Simulation summary

a mean-field microkinetic model on RPBE//rev-vdW-DF2 (worse than guessing on published processes) predicts that thermal ALD of Ru on Ru(0001) from Ru(cymene)(tmm), then O3, then H2 (doses: 10 Pa for 2 s then 100 Pa for 10 s then 100 Pa for 10 s, with 5 s purges, cymene: p-cymene, tmm: trimethylenemethane) (remark: this model missed its lab check; the model has no sink for the precursor's carbon, so any that stays limits growth; etching; that may be false, as this functional puts deposition too far uphill; etching may be this functional's error) has a net Ru growth per cycle (400 °C) of -1.1 atoms/nm².